Simulation summary

hydroxylated α-cristobalite SiO2(101) surface with a single-silanol density of 4.9 OH/nm², etch step (*O)SiF3 + HF(g) + NH3(g) → *OH + NH3(g) + SiF4(g) (HF breaking the last Si-O back bond, with NH3 as the proton's relay; once the site has reacted with 2 HF), 1.63 nm² surface cell
functional: transition-state theory on HSE06-D3(BJ)//r2SCAN+rVV10
remark: r2SCAN+rVV10 missed its lab check on barriers; a higher saddle may lie on the way; a lower path may exist; the products lie above the transition state
base-10 logarithm of the forward rate constant in s⁻¹ at 25 °C, with the adsorbed state as the initial state: -2.0
base-10 logarithm of the forward rate constant in s⁻¹ at 250 °C, with the adsorbed state as the initial state: 4.5
base-10 logarithm of the forward rate constant in s⁻¹ at 600 °C, with the adsorbed state as the initial state: 8.0